Calculated properties

With r2SCAN meta-GGA, we obtain for Ta6VAl in Pm-3 an average partial charge on tantalum by Bader partitioning of -0.05 e, an average partial charge on vanadium by Bader partitioning of 0.36 e and an average partial charge on aluminum by Bader partitioning of -0.08 e. Calculations on AlTaIr2 in P4/mmm with r2SCAN meta-GGA yield a compression modulus of 275 GPa. With HSE06 hybrid DFT, we obtain for Ce2BaSi2S8 in Cc a calculated energy gap of 3.76 eV. With r2SCAN meta-GGA, we obtain for Al3ZnLa2 in P6_3/mmc a lanthanum 5d occupation number per atom of 2.5, a mean energy of the filled lanthanum 5d states measured from the Fermi level of -2.04 eV, a lanthanum 4f occupation number per atom of 0.2, a mean energy of the filled lanthanum 4f states measured from the Fermi level of -1.36 eV, a zinc 3d occupation number per atom of 9.9 and a mean energy of the filled zinc 3d states measured from the Fermi level of -7.40 eV. With r2SCAN meta-GGA, we obtain for NiTa3B7 in Cmcm an absorption cross section per particle volume (C_abs/V) for a small sphere immersed in water, 400 to 700 nm of 13 μm²/μm³ and an absorption cross section per particle volume (C_abs/V) for a small sphere immersed in water, 700 to 1350 nm of 4.3 μm²/μm³. Calculations on Tl2BiFeO6 in C2/c with r²SCAN+U yield a V/N of 15.1 Å³/atom. With r2SCAN meta-GGA, we obtain for WVCu6Se8 in F-43m a band gap pressure coefficient of -31.1 meV/GPa, a calculated band gap volume deformation potential of 1.17 eV, a normalized volume derivative of the magnetic moment, (V/M)(dM/dV) of 0.26 and a K of 37.6 GPa. With r²SCAN with spin–orbit coupling, we obtain for Pd12FeSb3 in P4/mmm a MAE per unit volume of -0.36 MJ/m³, a magneto-crystalline anisotropy energy E_MCA of -0.57 meV per magnetic atom and a spin magnetization of 0.19 T. With r2SCAN meta-GGA, we obtain for GaPd4La2P3 in P-4m2 a Re(ε) at 633 nm of -1.3 and an Im(ε) at 633 nm of 13. With HSE06 hybrid DFT, we obtain for C12H10Cl2HgN4 in P-1 a calculated minimum direct band gap of 4.31 eV, a calculated band gap with SOC of 4.24 eV and a calculated SOC-corrected minimum direct gap of 4.30 eV. With r2SCAN meta-GGA, we obtain for Ga3AuSr in Cmcm a R(450 nm) of 54 %, a R(550 nm) of 57 %, a R(633 nm) of 62 % and a R(650 nm) of 63 %. Calculations on PaY3Tl3S8 in R-3m with r²SCAN+rVV10 yield a ΔH_f of -1.75 eV atom⁻¹.